Calculated properties

Q: What does r²SCAN give for Sc9Hf4Al7C16 (space group R3m, rhombohedral)?
A: The net magnetization is 0.0 Bohr magnetons per atom.

Q: What does r²SCAN+rVV10 give for Zn2SnO2 (space group P2/m, monoclinic)?
A: The net magnetization is 0.0 Bohr magnetons per atom.

Task: estimate the r²SCAN result for NbSi2N4 (space group P63/mmc, hexagonal).
Answer: net magnetization 0.0 Bohr magnetons per atom

Q: What does r²SCAN give for La2PF2 (space group P-3m1)?
A: The net magnetization is 0.0 Bohr magnetons per atom.

Q: What does HSE06 give for YBiTeO6 (space group P212121, orthorhombic)?
A: The net magnetization is 0.0 Bohr magnetons per atom.

Q: What does r²SCAN give for SiC (space group P42/mnm, tetragonal)?
A: The net magnetization is 0.0 Bohr magnetons per atom.

Task: estimate the r²SCAN+rVV10 result for NbIn31Sn15SbTe16 (space group P1, triclinic) (remark: the magnetic order is undecided).
Answer: net magnetization 0.0 Bohr magnetons per atom

Q: What does r²SCAN give for Sc3Ru4Al12 (space group P63/mmc, hexagonal)?
A: The net magnetization is 0.0 Bohr magnetons per atom.

Task: estimate the r²SCAN result for HfNi2Zn3 (space group P6/mmm).
Answer: net magnetization 0.0 Bohr magnetons per atom

Task: estimate the r²SCAN result for Zr2Si2SbTe (space group P4/nmm, tetragonal).
Answer: net magnetization 0.0 Bohr magnetons per atom

Task: estimate the r²SCAN+rVV10 result for Sr3C14O3 (space group P21, monoclinic).
Answer: net magnetization 0.0 Bohr magnetons per atom

Task: estimate the r²SCAN result for Y2BiSb (space group R-3m).
Answer: net magnetization 0.0 Bohr magnetons per atom

Task: estimate the r²SCAN result for Zr6Fe9Al2Si (space group P63/mcm).
Answer: net magnetization 0.0 Bohr magnetons per atom

Q: What does r²SCAN+rVV10 give for SnAs3 (space group R-3m, rhombohedral)?
A: The net magnetization is 0.0 Bohr magnetons per atom.

Q: What does r²SCAN give for YAl3S6 (space group P-31c)?
A: The net magnetization is 0.0 Bohr magnetons per atom.

Task: estimate the r²SCAN result for Ir5Cd2GaB2 (space group P4/mbm, tetragonal).
Answer: net magnetization 0.0 Bohr magnetons per atom

Q: What does r²SCAN give for Ba3Nb8O11F2 (space group I4/mmm)?
A: The net magnetization is 0.0 Bohr magnetons per atom.

Q: What does r²SCAN+rVV10 give for Y2O2(SO4) (space group C2/c, monoclinic)?
A: The net magnetization is 0.0 Bohr magnetons per atom.

Task: estimate the PBEsol result for Sr2Ir (space group I4/mcm, tetragonal).
Answer: net magnetization 0.0 Bohr magnetons per atom

Q: What does r²SCAN give for LiPt8Cu15 (space group Fmmm, orthorhombic)?
A: The net magnetization is 0.0 Bohr magnetons per atom.

Task: estimate the r²SCAN result for TlMgF3 (space group P63/mmc).
Answer: net magnetization 0.0 Bohr magnetons per atom

Task: estimate the r²SCAN result for MgThGe3O9 (space group R-3, rhombohedral).
Answer: net magnetization 0.0 Bohr magnetons per atom

Task: estimate the r²SCAN result for Ba2PbO2(SO4) (space group Cmc21, orthorhombic).
Answer: net magnetization 0.0 Bohr magnetons per atom

Task: estimate the r²SCAN result for Mg2Pd2Al (space group I4/mmm, tetragonal).
Answer: net magnetization 0.0 Bohr magnetons per atom